Calculated properties

reduced-density amorphous InGaZnO<sub>4</sub> (ρ = 5.53 g cm⁻³), O atom (bonded to 1 Ga and 3 Zn; 3.57 Å from the defect) at an O vacancy holding one H (charge +1; as H on metal; the missing O was bonded to 1 In, 1 Ga and 1 Zn; nearest metals Zn at 1.9 Å, In at 2.1 Å, Ga at 2.7 Å, Zn at 3.4 Å and Zn at 3.4 Å)
functional: LAK on r²SCAN geometries
remark: such values missed their lab check; a learned potential made the glass; includes a lasting rearrangement of the glass
electric quadrupole coupling constant C_Q of the O-17 nucleus: 1.75 MHz

methyl-terminated amorphous SiO<sub>2</sub> with residual OH (2.8 Si-CH<sub>3</sub> and 1.4 OH per nm²), a model of SiOCH, reaction O-H* + Ru(chd)(CO)3 → O-Ru(CO)3(chd·H)* (Ru(chd)(CO)3 = tricarbonyl(1,3-cyclohexadiene)ruthenium) at a full inhibitor layer of acetic acid (bound by AcOH + OH* → C2H3O2* + H2O; 0.7 per nm²), 1.45 nm² of surface per supercell
functional: r²SCAN+rVV10
remark: not checked against measurements; one patch of a glass that a learned potential made; the slab may have a lower form
ΔE, separated reactants → adsorbed products: 1.86 eV